DFT-PBEsol run on polar orthorhombic (Pca21) HfO2 with Zr on 25% of the cation sites, with the dopants filling adjacent cation planes in turn, normal to the polar phase's a axis, stress-free, Hf24Zr8O64 cell, single domain, axis 1 the long one and 3 along the polarization as counted from fluorite (remark: not checked against measurements) finished: piezoelectric charge constant d33 = -2.2 pm/V, piezoelectric charge constant d31 = -2.5 pm/V, piezoelectric charge constant d32 = -2.1 pm/V, piezoelectric charge constant d15 = -2.6 pm/V, piezoelectric charge constant d24 = 7.9 pm/V, piezoelectric strain coefficient d33,f of a laterally clamped film, along c = -3.63 pm/V
r²SCAN+rVV10 run on hexagonal wurtzite AlN with a cation-site Ti fraction of 8.33% and an anion-site C fraction of 8.33%, σ = 0, monodomain, single SQS configuration, Al44Ti4C4N44 (remark: this method missed its lab check) finished: piezoelectric charge constant d33 = 7.3 pm/V, piezoelectric charge constant d31 = -2.8 pm/V, piezoelectric charge constant d15 = -2.1 pm/V, piezoelectric strain coefficient d33,f of a laterally clamped film, along c = 5.36 pm/V
r²SCAN+rVV10 run on polar o-phase ZrO2 (Pca2_1) doped with Sc on 6.25% of cation sites, with 1.56% of the O sites vacant for charge compensation and a further 3.12% vacant uncompensated, no applied stress, random alloy modelled by one Zr30Sc2O61 SQS, single-domain, axis convention: 1 the longest axis, 3 parallel to P on the fluorite-referenced branch (remark: not checked against measurements) finished: piezoelectric charge constant d33 = -4.0 pm/V, piezoelectric charge constant d31 = -1.3 pm/V, piezoelectric charge constant d32 = -2.8 pm/V, piezoelectric charge constant d15 = -2.1 pm/V, piezoelectric charge constant d24 = 8.9 pm/V, piezoelectric strain coefficient d33,f of a laterally clamped film, along c = -5.39 pm/V
r²SCAN+rVV10 run on wurtzite GaN with Sc on 12.5% of the cation sites, stress-free, one quasi-random Ga42Sc6N48 cell, single domain (remark: this method missed its lab check) finished: piezoelectric charge constant d33 = 4.7 pm/V, piezoelectric charge constant d31 = -2.2 pm/V, piezoelectric charge constant d15 = -3.4 pm/V, piezoelectric strain coefficient d33,f of a laterally clamped film, along c = 3.27 pm/V
DFT (LDA) run on polar orthorhombic (Pca21) ZrO2 with Y on 6.25% of the cation sites and compensating vacancies on 1.56% of the O sites, with the dopants filling adjacent cation planes in turn, normal to the polar phase's b axis, stress-free, Zr30Y2O63 cell, single domain, axis 1 the long one and 3 along the polarization as counted from fluorite (remark: not checked against measurements) finished: piezoelectric charge constant d33 = -4.1 pm/V, piezoelectric charge constant d31 = 0.6 pm/V, piezoelectric charge constant d32 = -3.6 pm/V, piezoelectric charge constant d15 = -1.3 pm/V, piezoelectric charge constant d24 = 9.6 pm/V, piezoelectric strain coefficient d33,f of a laterally clamped film, along c = -5.17 pm/V
r²SCAN+rVV10 run on HfO2 (polar orthorhombic, No. 29) doped with V on 6.25% of cation sites and N on 3.12% of anion sites, no applied stress, random alloy modelled by one Hf30V2O62N2 SQS, single-domain, axis convention: 1 the longest axis, 3 parallel to P on the fluorite-referenced branch (remark: not checked against measurements) finished: piezoelectric charge constant d33 = -2.1 pm/V, piezoelectric charge constant d31 = -7.4 pm/V, piezoelectric charge constant d32 = -2.4 pm/V, piezoelectric charge constant d15 = -6.5 pm/V, piezoelectric charge constant d24 = 6.1 pm/V, piezoelectric strain coefficient d33,f of a laterally clamped film, along c = -4.51 pm/V
DFT-r2SCAN run on polar orthorhombic (Pca21) ZrO2 with Gd on 12.5% of the cation sites, Ge on 6.25% of the cation sites and compensating vacancies on 3.12% of the O sites, stress-free, one quasi-random Zr26Gd4Ge2O62 cell, single domain, axis 1 the long one and 3 along the polarization as counted from fluorite (remark: not checked against measurements; the polar phase is strongly distorted; functionals disagree widely) finished: piezoelectric charge constant d33 = -2.2 pm/V, piezoelectric strain coefficient d33,f of a laterally clamped film, along c = -1.56 pm/V
DFT (LDA) run on wurtzite Al0.83Sc0.17N doped with 12.5% In on the cation sites, σ = 0, monodomain, single SQS configuration, Al34Sc8In6N48 (remark: the same calculation in r2SCAN+rVV10 missed its lab check) finished: piezoelectric charge constant d33 = 11.4 pm/V, piezoelectric charge constant d31 = -4.6 pm/V, piezoelectric charge constant d15 = -3.9 pm/V, piezoelectric strain coefficient d33,f of a laterally clamped film, along c = 7.07 pm/V
DFT (LDA) run on orthorhombic Pca2_1 ZrO2 with Gd and Si on 6.25% and 3.12% of the cation sites and compensating V_O on 1.56% of the O sites, no applied stress, random alloy modelled by one Zr29Gd2SiO63 SQS, single-domain, axis convention: 1 the longest axis, 3 parallel to P on the fluorite-referenced branch (remark: not checked against measurements; functionals disagree widely) finished: piezoelectric charge constant d33 = -2.3 pm/V, piezoelectric strain coefficient d33,f of a laterally clamped film, along c = -2.61 pm/V
DFT-HSE06 run on polar orthorhombic (Pca21) Hf0.5Zr0.5O2 with Ga on 12.5% of the cation sites and Ta on 12.5% of the cation sites, no applied stress, random alloy modelled by one Hf12Zr12Ga4Ta4O64 SQS, single-domain, axis convention: 1 the longest axis, 3 parallel to P on the fluorite-referenced branch (remark: not checked against measurements; the polar phase is strongly distorted; uncertain, as one strain is very soft; functionals disagree widely) finished: piezoelectric charge constant d33 = -6.8 pm/V
DFT (LDA) run on Hf0.5Zr0.5O2 in the polar orthorhombic Pca2_1 structure with W replacing 6.25% of the cations and 3.12% of the cation sites left empty for charge compensation, no applied stress, random alloy modelled by one Zr15Hf14W2O64 SQS, single-domain, axis convention: 1 the longest axis, 3 parallel to P on the fluorite-referenced branch (remark: not checked against measurements) finished: piezoelectric charge constant d33 = -3.1 pm/V, piezoelectric charge constant d31 = -2.2 pm/V, piezoelectric charge constant d32 = -1.7 pm/V, piezoelectric charge constant d15 = -2.1 pm/V, piezoelectric charge constant d24 = 7.4 pm/V, piezoelectric strain coefficient d33,f of a laterally clamped film, along c = -4.46 pm/V
DFT-PBEsol run on wurtzite-structure Al0.75Sc0.25N containing 4.17 at.% magnesium and 4.17 at.% silicon relative to total cations, σ = 0, monodomain, single SQS configuration, Al32Sc12Si2Mg2N48 (remark: the same calculation in r2SCAN+rVV10 missed its lab check) finished: piezoelectric charge constant d33 = 18.6 pm/V, piezoelectric charge constant d31 = -6.8 pm/V, piezoelectric charge constant d15 = -3.0 pm/V, piezoelectric strain coefficient d33,f of a laterally clamped film, along c = 10.78 pm/V